Calculated properties

1. Fe5CoB6 [Amm2], +2.4% biaxial strain in the (100) plane: DFT (PBE) maximum first-shell Fe–neighbour separation r_max 2.201 Å, lattice strain Δd/d_0 of the (100) planes -2.197 %
2. FeGe2 [Fmmm], biaxially strained by +2% in the (110) plane: DFT (PBEsol) maximum first-shell Fe–neighbour separation r_max 2.557 Å, lattice strain Δd/d_0 of the (110) planes -1.100 %
3. TiBiFe2O6 [R3], +0.8% uniaxial strain along [1-100]: DFT (PBEsol) (remark: not the ground state; doubtful: the result may have an error that comes from the set-up or the analysis) maximum first-shell Fe–neighbour separation r_max 2.192 Å
4. FeB [Pnma], biaxially strained by +2% in the (010) plane: DFT (PBEsol) maximum first-shell Fe–neighbour separation r_max 2.167 Å, lattice strain Δd/d_0 of the (010) planes -2.079 %